Computed values

According to HSE06 on r²SCAN geometries, an O atom (bonded to 2 In and 2 Zn; 3.28 Å from the defect) at an O vacancy holding two H (charge +2; as one H on metal and a hydroxyl; the missing O was bonded to 4 In and 1 Zn; nearest metals Zn at 2.0 Å, In at 2.3 Å, In at 2.6 Å, In at 2.7 Å and In at 2.8 Å) in a-InZnO (In:Zn = 5:1) (remark: such values missed their lab check; a learned potential made the glass; the sign means little, as η is near 1) has a quadrupole coupling C_Q of ¹⁷O of -1.81 MHz.
According to r²SCAN, an O atom (bonded to 1 In, 1 Ga and 2 Zn; 2.56 Å from the defect) at an O vacancy holding one H (charge -1; as H on metal; the missing O was bonded to 3 In and 1 Ga; nearest metals Ga at 2.0 Å, Ga at 2.2 Å, In at 2.3 Å, In at 2.3 Å and In at 2.9 Å) in amorphous InGaZnO4 (remark: such values missed their lab check; a learned potential made the glass; metals trap two of the electrons, and in HSE06 such forms are almost never as stable as charge +1; includes a lasting rearrangement of the glass) has a quadrupole coupling C_Q of ¹⁷O of 3.00 MHz and a field-gradient asymmetry η of 0.44.
At the r²SCAN level, an O atom (bonded to 2 Ga and 2 Zn; 3.81 Å from the defect) at interstitial H (charge -1; as a hydroxyl; nearest metals Ga at 2.4 Å, Zn at 2.5 Å, In at 3.1 Å, Ga at 3.4 Å and Zn at 3.7 Å) in a-InGaZnO (In:Ga:Zn = 1:3:2) (remark: such values missed their lab check; a learned potential made the glass; it may ionize in a larger cell; metals trap two of the electrons, and in HSE06 such forms are almost never as stable as charge +1) shows a quadrupole coupling C_Q of ¹⁷O of 3.01 MHz and a field-gradient asymmetry η of 0.66.
At the r²SCAN level, an O atom (bonded to 1 In and 2 Ga; 3.70 Å from the defect) at an O vacancy holding one H (charge +1; as H on metal; the missing O was bonded to 3 Ga; nearest metals Ga at 1.7 Å, Ga at 2.7 Å, Zn at 3.2 Å, Ga at 3.3 Å and Zn at 3.5 Å) in amorphous In-Ga-Zn oxide (In:Ga:Zn = 1:2:1) (remark: such values missed their lab check; a learned potential made the glass) shows a quadrupole coupling C_Q of ¹⁷O of 5.73 MHz and a field-gradient asymmetry η of 0.77.
According to r²SCAN, an O atom (bonded to 3 In and 1 Zn; 2.66 Å from the defect) at an O vacancy holding two H (charge 0; as two H on metals; the missing O was bonded to 1 In and 3 Zn; nearest metals Zn at 2.0 Å, Zn at 2.1 Å, In at 2.4 Å, Zn at 2.6 Å and Zn at 2.6 Å) in a-InZnO (In:Zn = 1:5) (remark: such values missed their lab check; a learned potential made the glass) has a quadrupole coupling C_Q of ¹⁷O of 2.91 MHz and a field-gradient asymmetry η of 0.47.
According to LAK on r²SCAN geometries, an O atom (bonded to 4 In; to 3 In without the defect; 3.51 Å from the defect) at interstitial H (charge +1; as a hydroxyl; nearest metals In at 2.7 Å, In at 2.8 Å, In at 2.8 Å, In at 3.0 Å and In at 3.0 Å) in a-InGaO (In:Ga = 3:1) (remark: such values missed their lab check; a learned potential made the glass; includes a lasting rearrangement of the glass) has a quadrupole coupling C_Q of ¹⁷O of 1.73 MHz.
At the r²SCAN level, an O atom (bonded to 3 In and 1 Zn at 2.01 to 2.34 Å) in a-InGaZnO (In:Ga:Zn = 3:1:2) (defect-free, quenched sample 1) (remark: such values missed their lab check; a learned potential made the glass) shows a quadrupole coupling C_Q of ¹⁷O of 3.00 MHz and a field-gradient asymmetry η of 0.84.
At the LAK on r²SCAN geometries level, an O atom (bonded to 2 In and 1 Ga at 1.81 to 2.24 Å) in amorphous In-Ga-Zn oxide (In:Ga:Zn = 4:2:3) (defect-free, quenched sample 4) (remark: such values missed their lab check; a learned potential made the glass) shows a quadrupole coupling C_Q of ¹⁷O of 4.24 MHz.
According to r²SCAN, an O atom (bonded to 2 In and 2 Zn; 3.41 Å from the defect) at an O vacancy (charge +2; the missing O was bonded to 4 In; nearest metals In at 2.1 Å, In at 2.2 Å, In at 2.4 Å, In at 2.8 Å and Zn at 3.0 Å) in a-InZnO (In:Zn = 1:2) (remark: such values missed their lab check; a learned potential made the glass; includes a lasting rearrangement of the glass) has a quadrupole coupling C_Q of ¹⁷O of 2.26 MHz and a field-gradient asymmetry η of 0.39.
According to r²SCAN with semicore states, an O atom (bonded to 3 In and 1 Ga at 1.87 to 2.20 Å) in amorphous In-Ga-Zn oxide (In:Ga:Zn = 3:1:1) (defect-free, quenched sample 2) (remark: such values missed their lab check; a learned potential made the glass) has a quadrupole coupling C_Q of ¹⁷O of 2.54 MHz.
At the r²SCAN level, an O atom (bonded to 1 Ga and 3 Zn at 1.90 to 2.24 Å) in amorphous Ga-Zn oxide (Ga:Zn = 1:2) (defect-free, quenched sample 2) (remark: such values missed their lab check; a learned potential made the glass) shows a quadrupole coupling C_Q of ¹⁷O of -2.61 MHz and a field-gradient asymmetry η of 0.57.
At the r²SCAN level, an O atom (neighbours In at 2.06 Å (which has 6 O), In at 2.09 Å (5 O), In at 2.09 Å (5 O); 2.43 Å from the defect) at an O vacancy holding two H (charge 0; as two H on metals; the missing O was bonded to 4 In; nearest metals In at 1.8 Å, In at 2.4 Å, In at 2.5 Å, In at 3.1 Å and In at 3.7 Å) in amorphous In2O3 (remark: such values missed their lab check; a learned potential made the glass; the sign means little, as η is near 1) shows a quadrupole coupling C_Q of ¹⁷O of 3.31 MHz and a field-gradient asymmetry η of 0.90.